With LDA, we obtain for NbAlN2 (P3m1, no. 156) a near-Fermi-level density of states (DOS, window half-width ≈ 0.2 eV) of 0.448 states/eV per atom and an average Fermi velocity of 3.026 10⁵ m/s.